Compound; Theory; Remark; Smallest bond length between Al of the adsorbate and Cu of the surface [angstrom]; Shortest Al(adsorbate)–Al(surface) bond length [angstrom]; Smallest bond length between Cl of the adsorbate and Al of the surface [angstrom]; Smallest bond length between H of the adsorbate and Cu of the surface [angstrom]; Smallest bond length between H of the adsorbate and Al of the surface [angstrom]; Intra-adsorbate Al–C bond length [angstrom]
AlH(CH3)2Cl adsorbed on Al/Cu-terminated θ-CuAl2(101); rev-vdW-DF2; a bond is so stretched that an adsorbate may be little more than its pieces; 2.56; 2.99; 2.29; 1.67; 1.79; 1.96